Ge2SiO6 in Pnma, (100) surface, against: GaAs by band alignment (HSE06, as a correction to r2SCAN+rVV10) (remark: about 0.5 eV less on a face of like energy) => hole barrier height Φ_h from GaAs (HSE06, most stable facet) 4.51 eV
GaF3 (gallium fluoride) in R-3c, no. 167, (01-12) surface plane, against: GaAs by band alignment (HSE06, as a correction to r2SCAN+rVV10) (remark: about 1.1 eV less on a face of like energy) => hole barrier height Φ_h from GaAs (HSE06, most stable facet) 8.07 eV
GaCl3 (gallium chloride) in Cmce, no. 64, (001) surface plane by band alignment (HSE06, as a correction to r2SCAN+rVV10) (remark: about 0.4 eV more on a face of like energy) => hole barrier height Φ_h from GaAs (HSE06, most stable facet) 3.47 eV
CsPrBr4 (cesium praseodymium bromide) in P4/nbm, no. 125, (100) surface plane, against: GaAs by band alignment (HSE06, as a correction to r2SCAN+rVV10) (remark: about 1.3 eV less on a face of like energy; 4f levels left out) => hole barrier height Φ_h from GaAs (HSE06, most stable facet) 2.65 eV